Within r2SCAN, ScOsP (scandium osmium phosphide) in Ima2 is found to have a magnetic moment per atom of 0.00 μB/atom.
SbN in P2₁3 was studied in r2SCAN+rVV10, where its magnetic moment per atom equals 0.00 μB/atom.
RhBi₄Ge₅O₁₈ in P1 was studied in r2SCAN (remark: the magnetic order is undecided), where its magnetic moment per atom equals 0.04 μB/atom.
Ag₂TeO₃ in P2₁/c was studied in HSEsol, where its magnetic moment per atom equals 0.00 μB/atom.
Ba₂MnAs₂O₈ in P2₁/c was studied in r2SCAN+U, where its magnetic moment per atom equals 0.00 μB/atom.
Within r2SCAN+U+rVV10, MnGeBr₄ in C2/m is found to have a magnetic moment per atom of 0.00 μB/atom.
KAg₄Te₃ (potassium silver telluride) in P4/mmm was studied in r2SCAN, where its magnetic moment per atom equals 0.00 μB/atom.
Within r2SCAN, monoclinic MoGd₂O₆ (remark: the magnetic order is undecided) is found to have a magnetic moment per atom of 0.00 μB/atom.
MgFe₂PdO₆ (magnesium iron palladium oxide) in R3 was studied in r2SCAN+U, where its magnetic moment per atom equals 0.00 μB/atom.
the Ti-Ta-Nb compound Ti₄Ta₂Nb₅ in P1̄ was studied in r2SCAN (remark: the magnetic order is undecided), where its magnetic moment per atom equals 0.18 μB/atom.
Within r2SCAN, the Ti-Zn-Al compound Ti₄ZnAl₁₁ in P4mm is found to have a magnetic moment per atom of 0.00 μB/atom.
Within r2SCAN+rVV10, Hf₃B₄ (hafnium boride) in Immm is found to have a magnetic moment per atom of 0.00 μB/atom.